## GaMe3 adsorbed on β-Si3N4(0001) with 6.0 NH2 and 6.0 NH per nm², coverage 0.67 per nm², intact
r²SCAN+rVV10 results
adsorbate charge state from Bader charge analysis (net charge, electron gain negative): -0.12 e
vacuum-level change caused by the adsorbate: 0.88 eV

## LaHg3 (P6_3/mmc, hexagonal), r2SCAN structure
r²SCAN with spin–orbit coupling + Boltzmann transport with a constant mean free path results
remark: the same calculation in r2SCAN missed its lab check; the mean Hall coefficient's sign depends on the scattering that is assumed
apparent charge-carrier density from the modulus of the mean Hall constant at 295 K: 8.92 ×10²² cm⁻³
Hall mobility at 295 K normalized to a 1 nm mean free path: 0.425 cm²/(V s)

## Si(100)-(2×1), with one OH and one H on each dimer, and every OH on the same side of the row, reaction O-H* + MoO2Cl2 → O-MoO2Cl* + HCl at a full inhibitor layer of (dimethylamino)trimethylsilane (bound by SiMe3(NMe2) + H* → SiC3H9* + C2H7N; 3.4 per nm²), less one molecule per cell,, 1.18 nm² cell, gas at 10 Pa
transition-state theory on r²SCAN+rVV10 results
remark: not checked against measurements; an unconfirmed saddle; with estimated vibrations
Arrhenius activation energy for reaction from the adsorbed state (400 °C): 0.90 eV
log10 of the prefactor of the reaction from the adsorbed state in s⁻¹ at 400 °C: 13.2
log10 of the rate constant from the adsorbed state in s⁻¹ at 400 °C: 6.5
log10 of the reactive sticking probability at 400 °C: -5.5

## gas-phase reaction SnMe3(OiPr) → SnMe3(OH) + propene
PBE0-D3(BJ) results
remark: not checked against measurements
reaction enthalpy ΔH_r at T = 298 K: 68.3 kJ mol⁻¹
reaction entropy at 298 K and 1 bar: 184 J/(mol K)

## gas-phase dissociative ionization e⁻ + NiF(dmap) → Ni(dmap)⁺ + F + 2 e⁻, dmap: 1-dimethylamino-2-propoxo
B2GP-PLYP-D3(BJ)//ωB97X-D3(BJ) results
remark: not checked against measurements
thermochemical reaction threshold ΔE(0 K): 11.74 eV

## Pca2₁ HfO2 with 3.12% Ni on cation sites, compensated by vacancies on 1.56% of O sites, stress-free, one quasi-random Hf31NiO63 cell, single domain, axis 1 the long one and 3 along the polarization as counted from fluorite
DFT (LDA) results
remark: not checked against measurements
d33: -2.2 pm/V
d31: -1.3 pm/V
d32: -1.8 pm/V
d15: -1.5 pm/V
d24: 7.5 pm/V
d33,f (clamped film, along c): -3.32 pm/V

## monoclinic (P21/c) HfO2 with Y on 12.5% of the cation sites and compensating vacancies on 3.12% of the O sites, with the dopants filling adjacent cation planes in turn, normal to the polar phase's a axis, stress-free, Hf28Y4O62 cell
DFT-PBEsol results
smallest of the three pseudocubic lattice parameters: 5.147 Å
length of the middle pseudocubic axis: 5.187 Å
longest pseudocubic lattice constant: 5.309 Å

## hydroxylated MgO(111), with 13.1 bridging OH per nm², band of the rock of CH3 bonded to Si (the highest in wavenumber of 3 such; 3 modes per cell) at the reacting site after the step O-H* + SiMe3(NMe2) → O-SiMe3* + HNMe2, 0.9 nm² cell
rev-vdW-DF2 results
remark: such values missed their lab check in r2SCAN+rVV10; the product may have lower forms
ω_harm (intensity-weighted mean): 817 cm⁻¹